compound	space group	case	theory	remark	result
alpha-Ge₃N₄	-	+1.2% uniaxial strain along [11-20]	r2SCAN meta-GGA	-	energy relative to the unstrained cell 1.425 meV/atom; uniaxial stress, positive in tension 3.083 GPa
orthorhombic SiC	Imm2	-0.8% biaxial strain in the (100) plane	GFN1-xTB (tight binding)	-	energy relative to the unstrained cell 2.163 meV/atom; mean in-plane stress, positive in tension -3.772 GPa
cubic niobium chromium carbide (Nb₃CrC₄)	Pm3̄m	+2% biaxial strain in the (001) plane	PET-OMat-S (machine-learned potential)	-	energy relative to the unstrained cell 16.06 meV/atom; mean in-plane stress, positive in tension 11.07 GPa
hexagonal intermetallic LaNi₃Cu₂	P6/mmm	+1.2% biaxial strain in the (0001) plane	PET-OMat-S (machine-learned potential)	-	energy relative to the unstrained cell 2.791 meV/atom; mean in-plane stress, positive in tension 2.475 GPa
tetragonal francium indium oxide (FrInO₂)	I4̄2d	-2% uniaxial strain along [100]	r2SCAN meta-GGA	-	energy relative to the unstrained cell 1.666 meV/atom; uniaxial stress, positive in tension -1.156 GPa
monoclinic Sr₃Ca₃GeO₈	C2/m	+3% biaxial strain in the (001) plane	PET-OMat-S+D3(BJ) (machine-learned potential)	-	energy relative to the unstrained cell 17.26 meV/atom; mean in-plane stress, positive in tension 5.563 GPa
trigonal tin bismuth sulfide (SnBi₄S₇)	P3̄m1	+1.2% uniaxial strain along [11-20]	rVV10	-	energy relative to the unstrained cell 0.800 meV/atom; uniaxial stress, positive in tension 0.800 GPa
cubic magnesium zinc oxide (Mg₃ZnO₄)	Pm3̄m	+2% biaxial strain in the (001) plane	DFT-LDA	-	energy relative to the unstrained cell 8.201 meV/atom; mean in-plane stress, positive in tension 6.672 GPa
tetragonal TiSiO₄	I4̄	+3% biaxial strain in the (001) plane, other dimensions held	rigid-ion Morse (force field)	-	energy relative to the unstrained cell 24.29 meV/atom; mean in-plane stress, positive in tension 6.103 GPa
hexagonal magnesium zinc oxide (MgZnO₂)	P6̄m2	+3% biaxial strain in the (10-10) plane	DFT (PBEsol)	-	energy relative to the unstrained cell 9.149 meV/atom; mean in-plane stress, positive in tension 4.606 GPa
tetragonal tantalum phosphide (TaP)	I4₁md	-1.2% uniaxial strain along [001]	revTPSS	-	energy relative to the unstrained cell 1.771 meV/atom; uniaxial stress, positive in tension -2.784 GPa
kesterite-type Cu₂ZnSnS₄	-	+3.6% biaxial strain in the (001) plane, other dimensions held	PET-OMAD-S (machine-learned potential)	-	energy relative to the unstrained cell 23.23 meV/atom; mean in-plane stress, positive in tension 4.910 GPa
CoAu2CuSn2	Immm	+1.5% uniaxial strain along [100]	HSE06 hybrid DFT	not the ground state; doubtful	energy relative to the unstrained cell 1.154 meV/atom; uniaxial stress, positive in tension 1.044 GPa
tetragonal AgSc₂AsSe₂	I4̄m2	+1% uniaxial strain along [100]	optB86b-vdW	-	energy relative to the unstrained cell 0.184 meV/atom; uniaxial stress, positive in tension 0.209 GPa
orthorhombic yttrium gallium aluminum nitride (YGaAl₃N₅)	Imm2	+1% biaxial strain in the (100) plane	r2SCAN meta-GGA	-	energy relative to the unstrained cell 2.883 meV/atom; mean in-plane stress, positive in tension 3.830 GPa
tetragonal GaBP₂	P4̄m2	-1% uniaxial strain along [001]	DFT (PBEsol)	-	energy relative to the unstrained cell 0.924 meV/atom; uniaxial stress, positive in tension -1.875 GPa
tetragonal strontium titanium oxide (Sr₄Ti₃O₁₀)	I4/mmm	-1.6% biaxial strain in the (110) plane	DFT (PBEsol)	-	energy relative to the unstrained cell 6.774 meV/atom; mean in-plane stress, positive in tension -5.600 GPa
pyroxene-type BiGaO₃	-	-1.2% uniaxial strain along [001]	r2SCAN+D4	-	energy relative to the unstrained cell 0.450 meV/atom; uniaxial stress, positive in tension -0.870 GPa
cubic AlN	F4̄3m	-1.5% biaxial strain in the (001) plane	DFT (PBEsol)	-	energy relative to the unstrained cell 4.280 meV/atom; mean in-plane stress, positive in tension -4.375 GPa
rhombohedral In₃Ga₂P₂Sb₃	R3m	+0.5% uniaxial strain along [0001]	r2SCAN meta-GGA	-	energy relative to the unstrained cell 0.224 meV/atom; uniaxial stress, positive in tension 0.492 GPa
cubic Mg₆GeO₈	Fm3̄m	-4.5% biaxial strain in the (001) plane, other dimensions held	PET-OMAD-S (machine-learned potential)	-	energy relative to the unstrained cell 50.14 meV/atom; mean in-plane stress, positive in tension -20.39 GPa
orthorhombic Hf₃BN₂	Immm	-2.25% biaxial strain in the (001) plane	r2SCAN meta-GGA	doubtful	energy relative to the unstrained cell 21.81 meV/atom
zincblende CdSe	-	+1.2% biaxial strain in the (110) plane	SCAN+rVV10	-	energy relative to the unstrained cell 1.667 meV/atom; mean in-plane stress, positive in tension 1.005 GPa
Na2LiRhCl6	R3	+1.6% uniaxial strain along [0001], other dimensions held	r2SCAN meta-GGA	-	energy relative to the unstrained cell 0.413 meV/atom; uniaxial stress, positive in tension 0.349 GPa